Simulation summary

crystal, space group, system, theory, result, lab value
rhombohedral KNbO3, "R3m, No. 160", -, WC, calculated direct band gap 3.206 eV, -
Ba4PI4Br, "C2/m, No. 12", +1.6% biaxial strain in the (100) plane, revPBE0, calculated direct band gap 3.267 eV, -
CuAuCdGeTe4, I-4, -, hybrid DFT (HSE06), calculated direct band gap 0.347 eV; harmonic mean of the directional hole effective masses 0.091 m₀, -
K2GaScO4, "P2/m, No. 10", -, hybrid DFT (HSE06), calculated direct band gap 4.942 eV, -
GeSiC2, "R3m, No. 160", at 10 GPa, r2SCAN50, calculated direct band gap 5.420 eV, -
PdTl2F6, Fm-3m, -, HSE03, calculated direct band gap 2.721 eV, -
KNaCu2Te2, "P-3m1, No. 164", -, DFT-PBEsol, calculated direct band gap 0.652 eV, -
AlSbO4, Cmcm, -, GW (G0W0 from HSE06), calculated direct band gap 4.316 eV, -
zinc-blende GaAs, F-43m, +1.5% uniaxial strain along [001], hybrid DFT (HSE06), calculated direct band gap 1.294 eV, "unstrained GaAs (sphalerite, F-43m): band gap 1.43 eV (at Γ)"
CuHg2InS4, "Cm, No. 8", -, hybrid DFT (HSE06), calculated direct band gap 0.744 eV, -
TlSnGaF6, P3, -, hybrid DFT (HSE06), calculated direct band gap 5.333 eV, -
InAlAsSb, Pmm2, -, hybrid DFT (HSE06), calculated direct band gap 0.867 eV, -
K2TeBr4, I4/mmm, on the lattice of K2TeI4, hybrid DFT (HSE06), calculated direct band gap 2.820 eV, -
Mg5ZnTe6, "P-31m, No. 162", -, r2SCAN+rVV10, calculated direct band gap 0.297 eV, -
CsVOBrCl3, "P1, No. 1", -2% biaxial strain in the (100) plane, hybrid DFT (HSE06), calculated direct band gap 2.122 eV, -
IO2F, "Cc, No. 9", -, DD-r2SCANH, calculated direct band gap 4.579 eV, -
Zn4Se3Te, "Pmm2, No. 25", -, hybrid DFT (HSE06), calculated direct band gap 2.018 eV, -
cubic Na3Sb, -, -, revM06, calculated direct band gap 2.675 eV, "Na3Sb (hexagonal, Na3As type, P63/mmc): band gap 1.1 eV (n-type)"
Sr2OPo, P4/nmm, +3% shear strain between [001] and [110], RS-DDH, calculated direct band gap 2.946 eV, -
Cs2MgH4, I4/mmm, +2.4% biaxial strain in the (100) plane, LDA (VWN), calculated direct band gap 2.837 eV, -
CaAl2Te2Se2, "Pnc2, No. 30", -, hybrid DFT (HSE06), calculated direct band gap 2.880 eV, -
Al2Ga2P2BiSb, "Pmm2, No. 25", -, hybrid DFT (HSE06), calculated direct band gap 0.630 eV; Hill-averaged shear modulus GH 39.20 GPa; Young's modulus E in the Hill approximation 98.02 GPa; Poisson's ratio from the Hill-averaged bulk and shear moduli 0.250; longitudinal sound speed in the polycrystalline material 4.923 km s⁻¹; shear sound speed (polycrystalline) 2.842 km s⁻¹, -
RbBrF, "I4/mmm, No. 139", on the lattice of RbIF, hybrid DFT (HSE06), calculated direct band gap 3.564 eV, -
Pb3GeS4, "Amm2, No. 38", -, DFT (r2SCAN), calculated direct band gap 1.335 eV, -